formula & space group & system & theory & remark & result \\
\hline
TiCp adsorbed on N/Ti-terminated TiN(100) & - & - & rev-vdW-DF2 & - & closest Ti(ads)–N(surf) contact 1.92 Å; shortest bond from adsorbate Ti to surface Ti 2.98 Å; maximum Ti–C bond distance in the adsorbate 2.40 Å; maximum C–C bond distance in the adsorbate 1.43 Å \\
the reaction MoOF* → MoF* + O* on Mo(110) precovered with 6.2 O per nm² & - & 1.12 nm² cell & rev-vdW-DF2 & the layer rearranges into a higher form than its reference, and a lower one may exist & d(Mo–O) at the transition state for the bond being cleaved 2.27 Å; magnitude of the imaginary frequency at the transition state in the rigid-slab approximation 42 cm^-1; q_Bader(ads) at the TS -0.84 e; ΔZPE‡ (forward) -0.02 eV \\
α-aluminum(III) oxide & - & Fe in an interstitial position (Fe_{i}), charge 0, spin 1, about S6 symmetry, nucleus: O with 4 Al at 1.86 to 1.98 Å, 4.65 Å from the atom with the most spin, mean of 6 alike & r2SCAN on HSE06 geometries & - & ¹⁷O quadrupole coupling constant 2.25 MHz; site spin magnetisation (Voronoi-cell integration) 0.001 electrons \\
scandium trialuminide & Pm-3m & substitutional Ge on the Al site at a superlattice intrinsic stacking fault on the (111) plane, with a shift of 1/3[-1-12] & r2SCAN meta-GGA & - & QTAIM charge of Ge in the site adjacent to the fault plane -1.73 e; nearest-neighbour distance of Ge at the site closest to the fault plane 2.687 Å; Q_Bader(Ge), far from the fault -1.44 e; Ge nearest-neighbour distance far from the fault plane 2.838 Å; relaxation volume Ω_rel in the bulk-like region distant from the fault -0.8 Å³ \\
clean Si(001)-(2×1) surface & - & band of the Ge-H stretch of GeH bonded to three Si (one mode per cell) at the reacting site after the step GeH4(g) → GeH3* + H* (at neighbouring atoms of two dimers in one row (bare Ge and bare Ge)), 2.4 nm² cell & rev-vdW-DF2 & the product may have lower forms & ω_harm 1959 cm^-1 \\
beta-gallium sesquioxide & - & Ni dopant on a Ga site (Ni_{Ga}), charge 0, spin 1/2, on the Ga site with 6 O at a mean 2.00 Å, about C1 symmetry, nucleus: Ga with 6 O at 1.90 to 2.12 Å, 3.04 Å from the atom with the most spin & HSE06 hybrid DFT & - & ⁶⁹Ga quadrupole coupling constant 13.7 MHz; η_Q 0.50; site spin magnetisation (Voronoi-cell integration) 0.000 electrons; spin-up minus spin-down s occupation in the atom's PAW sphere -0.001 electrons \\
single Ni adatom on a pseudomorphic Ni bilayer on the Cu(100) surface & - & - & transition-state theory on PBEsol & not checked against measurements; the added element's arrangement is assumed & k_hop per path along the easiest direction (T = 25 °C) 0.051 s⁻¹; k_hop per path along the easiest direction (T = 100 °C) 31 s⁻¹; k_hop per path along the easiest direction (T = 250 °C) 46000 s⁻¹; k_hop per path along the easiest direction (T = 400 °C) 2.6e+06 s⁻¹ \\
the gas-phase reaction AlMe3 + H2O → AlMe2(OH) + CH4 & - & - & transition-state theory on ωB97M(2)//PBE0-D3(BJ) & not checked against measurements; the reactants first form a complex; the barrier from the reactants' complex may be much higher & log10 of the pseudo-first-order rate constant in s⁻¹ at 100 Pa of co-reactant and 200 °C 3.1; log10 of the pseudo-first-order rate constant in s⁻¹ at 100 Pa of co-reactant and 300 °C 3.1; log10 of the pseudo-first-order rate constant in s⁻¹ at 100 Pa of co-reactant and 400 °C 3.1 \\